Computed values

According to HSE, Au3Mg2O6Sb in No. 12 has an E_form of -1.4 eV/atom.
According to r²SCAN, Cr3Nb9S16 in No. 174 has an E_form of -1.2 eV/atom.
At the r²SCAN level, Co7Fe3 in No. 123 shows an E_form of -0.1 eV/atom.
At the r2SCAN+rVV10 level, AcAs23La24 in No. 97 shows an E_form of -1.5 eV/atom.
At the r2SCAN0 level, cubic aluminum trifluoride shows an E_form of -4.0 eV/atom. In the lab, AlF3 (hexagonal, R-3c) shows a formation enthalpy of -1510.4 kJ/mol (298 K).
At the r2SCAN+rVV10 level, MgPb3S4 in No. 166 shows an E_form of -0.9 eV/atom.
According to HSE, HgZnO2 in R-3m has an E_form of -0.8 eV/atom.
According to r2SCAN+rVV10, SnCl4·3H2O in No. 14 has an E_form of -1.2 eV/atom.
According to r²SCAN, Ba4Sc2Hf2O11 in I4/mmm has an E_form of -3.5 eV/atom.
At the r²SCAN level, TlV4Se6S2 in Cm shows an E_form of -0.9 eV/atom.
According to r²SCAN, Al2O7Si2 in No. 14 has an E_form of -3.1 eV/atom. Experiment gives Al2O7Si2 (phase not stated) a formation enthalpy of -767.5 kcal/mol (298 K).
According to r²SCAN, BNaO4Si in No. 82 has an E_form of -2.7 eV/atom.
According to r2SCAN+rVV10, ClHg2O in No. 2 has an E_form of -0.5 eV/atom.
At the r²SCAN level, CeSc2In9(BO3)12 in P-3 shows an E_form of -2.5 eV/atom.
At the r²SCAN level, KNi8Be4P3 in P4/mmm shows an E_form of -0.5 eV/atom.
At the r²SCAN level, B6Fe21Mn2 in No. 225 shows an E_form of -0.1 eV/atom.